Calculated properties

MnPt2Zn (space group No. 123) by DFT-r2SCAN -> Re εr at 633 nm wavelength -4.5, ε″(633 nm) 21
FeCo7 (space group No. 65) by DFT-r2SCAN -> Re εr at 633 nm wavelength -8.4, ε″(633 nm) 23
Ti7GaN2 (space group No. 225) by DFT-r2SCAN -> Re εr at 633 nm wavelength 4.2, ε″(633 nm) 20
PtRuO4 (space group No. 65) by DFT-r2SCAN -> Re εr at 633 nm wavelength 9.3, ε″(633 nm) 8.5
CaSc5In6 (space group No. 71) by DFT-r2SCAN -> Re εr at 633 nm wavelength 0.37, ε″(633 nm) 21
MgAgAl3 (space group No. 11) by DFT-r2SCAN -> Re εr at 633 nm wavelength -27, ε″(633 nm) 33
LaFe3Al2 (space group No. 191) by DFT-r2SCAN -> Re εr at 633 nm wavelength 2.0, ε″(633 nm) 24
La2InGa2 (space group No. 127) by DFT-r2SCAN -> Re εr at 633 nm wavelength -1.1, ε″(633 nm) 27
La5RhAu2 (space group No. 55) by DFT-r2SCAN -> Re εr at 633 nm wavelength -7.4, ε″(633 nm) 15
Mg2AgAl (space group No. 38) by DFT-r2SCAN -> Re εr at 633 nm wavelength -23, ε″(633 nm) 27
ordered BaPd3Sb0.5P0.5 (space group No. 166) by DFT-r2SCAN -> Re εr at 633 nm wavelength 1.8, ε″(633 nm) 15
CuV2S4 (space group No. 227) by DFT-r2SCAN -> Re εr at 633 nm wavelength 8.9, ε″(633 nm) 6.3
SrCaRhCu (space group No. 38) by DFT-r2SCAN -> Re εr at 633 nm wavelength -2.4, ε″(633 nm) 13
Ca2RhZn3Ge4 (space group No. 115) by DFT-r2SCAN -> Re εr at 633 nm wavelength -1.9, ε″(633 nm) 11
Pt8Au (space group No. 71) by DFT-r2SCAN -> Re εr at 633 nm wavelength -22, ε″(633 nm) 20
CaAg2Zn (space group Pnma) by DFT-r2SCAN -> Re εr at 633 nm wavelength -14, ε″(633 nm) 14